First-principles data

With r2SCAN meta-GGA, we obtain for the (010) facet of Cr4N (Fdd2) (9.2 Å film) a work function Φ of 3.77 eV. With GGA-PBEsol, we obtain for TaVGe (P-62m) an electronic density of states near the Fermi level (within about 0.4 eV) of 0.756 states/eV per atom, a spin polarisation near the Fermi level of -13.86 %, a shear modulus (VRH average) of 92.18 GPa, a VRH-averaged elastic modulus E of 239.8 GPa, an elastic constant C11 of 319.6 GPa and an elastic constant C12 of 138.1 GPa.